Crystal; Space group; expt.; Theory; Result
Cs4BaSr3As4O12; R3; -; r2SCAN; "density 4.26 g/cm³; energy relative to competing phases 27 meV/atom; cohesive energy (E_coh) 4.48 eV atom⁻¹"
lithium copper oxide (LiCuO); I4/mmm, #139; -; r2SCAN; "density 4.23 g/cm³; energy relative to competing phases -2 meV/atom"
MgBeGe2As4; I-4, #82; -; r2SCAN; "density 4.48 g/cm³; energy relative to competing phases 45 meV/atom; cohesive energy (E_coh) 3.35 eV atom⁻¹"
Zn2Al2SnAs4Se; I-4m2; -; r2SCAN; "density 4.73 g/cm³; energy relative to competing phases 72 meV/atom; cohesive energy (E_coh) 3.19 eV atom⁻¹"
tin arsenide (Sn3As4); R-3, #148; -; r2SCAN; "density 6.70 g/cm³; energy relative to competing phases 65 meV/atom; cohesive energy (E_coh) 3.04 eV atom⁻¹; DOS at the Fermi level 0.33 per eV per atom"
Nb2W2AlC3; P63/mmc; -; r2SCAN; "density 10.27 g/cm³; energy relative to competing phases 100 meV/atom; cohesive energy (E_coh) 7.22 eV atom⁻¹; DOS at the Fermi level 0.38 per eV per atom"
ordered In0.75Ga0.25Bi; P-43m, #215; -; r2SCAN+rVV10; "density 8.01 g/cm³; energy relative to competing phases 85 meV/atom; cohesive energy (E_coh) 2.57 eV atom⁻¹; DOS at the Fermi level 0.56 per eV per atom"
Ba3BiN4; Immm; -; r2SCAN; "density 5.54 g/cm³; energy relative to competing phases 123 meV/atom; cohesive energy (E_coh) 4.10 eV atom⁻¹; DOS at the Fermi level 0.53 per eV per atom"
manganese platinum oxide (MnPtO4); I4_1md, #109; -; r2SCAN; "density 8.65 g/cm³; energy relative to competing phases 21 meV/atom; cohesive energy (E_coh) 4.65 eV atom⁻¹"
Sr2EuMgSi2O8; P2/c, #13; -; r2SCAN; "density 4.98 g/cm³; energy relative to competing phases 0 meV/atom; cohesive energy (E_coh) 6.06 eV atom⁻¹"
intermetallic Na2AuBi; Cmcm, #63; -; r2SCAN+rVV10; "density 7.21 g/cm³; energy relative to competing phases -20 meV/atom; cohesive energy (E_coh) 2.57 eV atom⁻¹"
Na6NiSi2; P-3m1; -; r2SCAN; "density 1.57 g/cm³; cohesive energy (E_coh) 2.36 eV atom⁻¹; DOS at the Fermi level 0.366 per eV per atom"
MnGe2O6; Pnnm; -; r2SCAN; "density 5.88 g/cm³; energy relative to competing phases 3 meV/atom; cohesive energy (E_coh) 4.99 eV atom⁻¹"
cesium strontium tin oxide (Cs2SrSnO3); P2_1/m, #11; -; r2SCAN; "density 4.88 g/cm³; energy relative to competing phases -11 meV/atom; cohesive energy (E_coh) 4.08 eV atom⁻¹"
indium iridium sulfide (InIrS3); I4_1/amd, #141; -; r2SCAN+rVV10; "density 6.47 g/cm³; energy relative to competing phases 34 meV/atom; cohesive energy (E_coh) 4.48 eV atom⁻¹"
LiSiB6; Cmce; -; r2SCAN+rVV10; "density 2.36 g/cm³; energy relative to competing phases -67 meV/atom; cohesive energy (E_coh) 5.75 eV atom⁻¹"
intermetallic SrIn; Fdd2, #43; -; r2SCAN; "density 4.88 g/cm³; energy relative to competing phases -29 meV/atom; cohesive energy (E_coh) 2.66 eV atom⁻¹; DOS at the Fermi level 0.16 per eV per atom"
gallium molybdenum oxide (GaMo4O6); P4/mbm, #127; -; r2SCAN; "density 7.02 g/cm³; energy relative to competing phases 89 meV/atom; cohesive energy (E_coh) 5.55 eV atom⁻¹; DOS at the Fermi level 0.31 per eV per atom"
copper tantalum oxide (Cu3Ta2O8); P-1, #2; -; r2SCAN; "density 7.53 g/cm³; energy relative to competing phases 39 meV/atom; cohesive energy (E_coh) 5.85 eV atom⁻¹"
yttrium oxyselenide (Y2O2Se); P-3m1, #164; -; r2SCAN+rVV10; "density 5.59 g/cm³; energy relative to competing phases -96 meV/atom; cohesive energy (E_coh) 6.89 eV atom⁻¹"
intermetallic VMnFe2; Fm-3m, #225; -; r2SCAN; "density 7.33 g/cm³; energy relative to competing phases 114 meV/atom; cohesive energy (E_coh) 4.31 eV atom⁻¹; DOS at the Fermi level 0.73 per eV per atom"
calcium niobium nitride (CaNbN2); R-3m, #166; -; r2SCAN; "density 5.53 g/cm³; energy relative to competing phases 18 meV/atom; cohesive energy (E_coh) 5.89 eV atom⁻¹; DOS at the Fermi level 0.41 per eV per atom"
intermetallic Ta4Ag7Al29; P4/mmm, #123; -; r2SCAN; "density 5.80 g/cm³; energy relative to competing phases 127 meV/atom; cohesive energy (E_coh) 3.94 eV atom⁻¹; DOS at the Fermi level 0.40 per eV per atom"
strontiofluorite (strontium fluoride); -; density = 4.24 g/cm³ (fluorite), cohesive energy = 367.1 kcal/mol; r2SCAN+rVV10; "density 4.36 g/cm³; energy relative to competing phases -860 meV/atom; cohesive energy (E_coh) 5.52 eV atom⁻¹"
yttrium tritelluride (YTe3); Cmcm, #63; -; r2SCAN+rVV10; "density 6.53 g/cm³; energy relative to competing phases -21 meV/atom; cohesive energy (E_coh) 4.05 eV atom⁻¹; DOS at the Fermi level 0.20 per eV per atom"
intermetallic CuGa2; Fm-3m, #225; -; r2SCAN; "density 7.09 g/cm³; energy relative to competing phases -19 meV/atom; cohesive energy (E_coh) 3.29 eV atom⁻¹; DOS at the Fermi level 0.29 per eV per atom"
ordered AlTiTa0.625Nb0.375O6; P1, #1; -; r2SCAN; "density 5.69 g/cm³; energy relative to competing phases 28 meV/atom; cohesive energy (E_coh) 6.82 eV atom⁻¹"
LuAl4C3N; P3m1, #156; -; r2SCAN; "density 5.25 g/cm³; energy relative to competing phases 47 meV/atom; cohesive energy (E_coh) 5.83 eV atom⁻¹"
intermetallic FeZn3; Pmmn, #59; -; r2SCAN; "density 7.86 g/cm³; cohesive energy (E_coh) 2.21 eV atom⁻¹; DOS at the Fermi level 0.472 per eV per atom"
CeHf3Zr4O16; I-4m2; -; r2SCAN; "density 7.80 g/cm³; energy relative to competing phases 47 meV/atom; cohesive energy (E_coh) 7.52 eV atom⁻¹"
α-mercurous molybdate; -; -; r2SCAN+rVV10; "density 8.34 g/cm³; energy relative to competing phases -18 meV/atom; cohesive energy (E_coh) 4.10 eV atom⁻¹"
hexagonal diamond Si; P63/mmc; "Si (Fd-3m): cohesive energy = 446 kJ/mol (0 K); Si (phase not stated): density = 2.33 g/cm³ (p+ diffused layer)"; r2SCAN; "density 2.32 g/cm³; energy relative to competing phases 13 meV/atom; cohesive energy (E_coh) 4.66 eV atom⁻¹"